Calculated properties

structurally distorted (100)-oriented cubic TaN with a bare surface, surface Ta atom (bonded to 5 N, and to N of the adsorbate; 0.5 Å below the adsorbate-free surface's top heavy atom; one of 2 alike) beside intact adsorbed Sn(NMe2)4, coverage 0.65 × 10¹⁴ cm⁻²
functional: r2SCAN ΔSCF on r2SCAN+rVV10 geometries
remark: its lab check passed, but had no case like this; the thin slab distorts; the surface is metastable, as it has a lower form; the slab is probably too thin, so it may be 0.4 eV off; at best metastable, as a reacted form is lower
XPS chemical shift of Ta 4f7/2 from the substrate component: -0.12 eV
Ta 4f7/2 XPS shift due to initial-state effects, measured from the substrate's own peak: -0.24 eV
screening component of the substrate-referenced tantalum 4f7/2 binding-energy shift: 0.12 eV